| formula | space group | method | remark | ratio of bulk to shear moduli (K/G) | longitudinal sound velocity [km s⁻¹] | transverse elastic wave velocity v_t [km s⁻¹] | average speed of sound [km s⁻¹] | T_Debye [K] | minimum lattice thermal conductivity [W m⁻¹ K⁻¹] |
|---|---|---|---|---|---|---|---|---|---|
| Hf2CuSb3 | P-4m2, No. 115 | DFT (r2SCAN) | metallic, and in good metals electrons carry most of the heat | 2.02 | 4.10 | 2.24 | 2.50 | 267 | 0.61 |